Computed values

When tin germanide (Sn12Ge5) (#227) is calculated with r2SCAN, the ρ_calc is 4.85 g/cm^3 and the E_coh per atom is 3.37 eV per atom.
We ran r2SCAN on BaCrRuH6 (Cc) and found that its K_0 is 55 GPa.
We ran r2SCAN on NaCaSb (F-43m) and found that its maximum longitudinal piezoelectric stress coefficient is 0.00 C m⁻², its maximum longitudinal piezoelectric strain coefficient is 0.0 pC/N, its largest g_33 over all crystal orientations is 0.4 mV m/N, its largest shear component of the piezoelectric tensor d_ij is 0.1 pC/N, its hydrostatic piezoelectric charge coefficient is 0.0 pC/N and its maximum thickness-extensional electromechanical coupling k_t² is 0.0 %.
We ran r2SCAN on aluminum germanide (AlGe5) (#25) and found that its net spin moment is 0.00 Bohr magnetons per atom.
When the (031) surface of Fr5Sr3PtBi3 (Pmn21) is calculated with r2SCAN+rVV10 (remark: perhaps lowered by a distortion), the surface energy per unit area is 0.36 J m⁻².
When thorium gallium sulfide (Th3Ga2S2) (#166) is calculated with r2SCAN, the E_f is -1.46 eV per atom.
We ran r2SCAN on LiLa4AlTiO10 (Cmc21) and found that its E_f is -3.49 eV per atom.
When calcium molybdenum phosphide (CaMo3P) (#129) is calculated with r2SCAN, the theoretical band-gap energy is 0.00 eV.
When titanium manganese phosphide (TiMnP) (#62) is calculated with r2SCAN, the K_0 is 165 GPa.
We ran r2SCAN on CoSrSb2S5 (#4) and found that its ρ_calc is 4.01 g/cm^3, its energy relative to competing phases is 119 meV atom⁻¹ and its E_coh per atom is 3.67 eV per atom.
We ran r2SCAN on ordered Ba0.5Ca0.5S (#227) and found that its theoretical smallest direct gap is 2.38 eV.
When La6BiO12 (R-3) is calculated with r2SCAN, the mean atomic volume is 16.6 Å^3/atom.
When FeLi2P4O12 (#7) is calculated with HSE06, the mean atomic volume is 12.1 Å^3/atom.
When yttrium tantalum nitride (YTa3N6) (#63) is calculated with r2SCAN, the E_f is -1.40 eV per atom.
When ErMnGa (Pnma) is calculated with r2SCAN (remark: 4f levels left out), the theoretical band-gap energy is 0.00 eV.
We ran r2SCAN on a (0 0 1) slab of zirconium niobium carbide (Zr2Nb2C3) (#12) and found that its vacuum work function is 3.58 eV.
We ran r2SCAN on yttrium indium nitride (Y3InN4) (#13) and found that its mean atomic volume is 14.2 Å^3/atom.
We ran r2SCAN on lanthanum copper oxide (LaCu3O6) (#74) and found that its E_f is -1.35 eV per atom.
We ran r2SCAN on niobium manganese silicide (NbMnSi) (#189) and found that its elastic shear modulus is 109 GPa and its Young modulus is 267 GPa.
We ran r2SCAN on zirconium tantalum niobium nitride (Zr4TaNbN6) (#6) and found that its elastic shear modulus is 181 GPa and its Young modulus is 447 GPa.
When MgReN3 (Fmmm) is calculated with r2SCAN, the mean atomic volume is 19.7 Å^3/atom.
We ran r2SCAN+U on iron rhodium oxide (FeRhO3) (#194) and found that its ρ_calc is 6.36 g/cm^3 and its energy relative to competing phases is 46 meV atom⁻¹.
When the (01-18) surface of Ni4Pd (R-3m) is calculated with r2SCAN+rVV10, the surface energy per unit area is 2.07 J m⁻².
When elpasolite-type InAgCs2F6 is calculated with HSEsol, the mean atomic volume is 18.2 Å^3/atom.